{"compound": "Ta3WIr4", "space_group": "Pmmm", "system": "Ag at the Ir position (Ag(Ir)) (next to 4 Ir and 8 Ta), 1 of 16 replaced", "method": "vdW-DF-cx", "average DOS within approximately ±0.4 eV of the Fermi level [states/eV per atom]": 0.630}
{"compound": "ScMo2Al4", "space_group": "I4/mmm", "system": "neutral vacancy on the Mo sublattice (V(Mo)), 28-atom host supercell", "method": "vdW-DF", "average DOS within approximately ±0.4 eV of the Fermi level [states/eV per atom]": 0.495}
{"compound": "Sr3Pd4Bi2Sb2", "space_group": "P-3m1", "system": "In at the Bi position (In(Bi)), 1 of 8 replaced", "method": "r²SCAN", "average DOS within approximately ±0.4 eV of the Fermi level [states/eV per atom]": 0.328}
{"compound": "Zr5N5O2", "space_group": "C2/m", "system": "neutral N interstitial (N(i)), 36-atom host supercell", "method": "optPBE-vdW", "average DOS within approximately ±0.4 eV of the Fermi level [states/eV per atom]": 0.096}